Simulation summary

a hydrogen-like model (on r2SCAN+rVV10's band mass) run on monoclinic Cd2HgS3 (space group Cc, no. 9), thallium substituting for cadmium (TlCd) (remark: a hydrogen-like estimate) finished: EC − ED (HSE06) = 0.01 eV, HSE06 depth of the defect's deepest level from the nearer band edge = 0.01 eV
a hydrogen-like model (on r2SCAN's band mass) run on tetragonal SnIn2ZnP4 (space group I-42m, no. 121), bismuth substituting for zinc (BiZn) (remark: a hydrogen-like estimate) finished: EC − ED (HSE06) = 0.01 eV